Calculated properties

crystal; space group; system; functional; remark; result
Ca4AuSnN2; Amm2, #38; (010) slab, 3.5 Å slab; HSEsol; doubtful: the cells may differ in a second way, such as a distortion that only some of them made, so their differences needn't come from the stated change; density of states N(E) averaged over approximately EF ± 0.2 eV 0.268 states/eV per atom
AuCuIn; I4/mmm, #139; (001) slab, 6.8 Å slab; r2SCAN+SOC; -; density of states N(E) averaged over approximately EF ± 0.2 eV 0.462 states/eV per atom
Ta2Pd3; I4/mmm, #139; (110) slab, 6.0 Å slab; r²SCAN; -; density of states N(E) averaged over approximately EF ± 0.2 eV 0.786 states/eV per atom
Ba2AgIn2; C2/m; (010) surface, 7.8 Å film; r²SCAN; -; density of states N(E) averaged over approximately EF ± 0.2 eV 0.634 states/eV per atom
ScHfIrPd; F-43m, #216; (110) slab, 4.6 Å slab; HISS+SOC; -; density of states N(E) averaged over approximately EF ± 0.2 eV 0.549 states/eV per atom
AuCu2In4; C2/m, #12; -; HSE; -; density of states N(E) averaged over approximately EF ± 0.2 eV 0.322 states/eV per atom
W2Mo13; P-1, #2; (110) slab, 8.4 Å slab; r²SCAN; doubtful: a label or description may not fit the structure that was computed; density of states N(E) averaged over approximately EF ± 0.2 eV 0.793 states/eV per atom
CaCoSb2; P4/nmm, #129; (100) slab, 8.5 Å slab; r2SCAN+rVV10; -; "density of states N(E) averaged over approximately EF ± 0.2 eV 0.467 states/eV per atom; spin polarisation of the electronic states near the Fermi level -3.31 %; maximum spin magnetic moment on a single atom 1.794 μ_B"
NiBi2O6; P42/mnm; (001) surface, 14.7 Å film; HSE; -; "density of states N(E) averaged over approximately EF ± 0.2 eV 0.088 states/eV per atom; spin polarisation of the electronic states near the Fermi level 92.39 %; maximum spin magnetic moment on a single atom 1.654 μ_B"
HfTi2Si2; P4/mbm, #127; (100) slab, 6.9 Å slab; r²SCAN; -; density of states N(E) averaged over approximately EF ± 0.2 eV 1.052 states/eV per atom
BaPdGe3; -; thin film exposing the (100) face, ~9 Å thick, outermost Pd replaced by Pt; vdW-DF3-opt2; doubtful; density of states N(E) averaged over approximately EF ± 0.2 eV 0.415 states/eV per atom
fluorite-type purple plague; -; -; vdW-DF2; -; "density of states N(E) averaged over approximately EF ± 0.2 eV 0.307 states/eV per atom; average Fermi velocity 10.86 10⁵ m/s"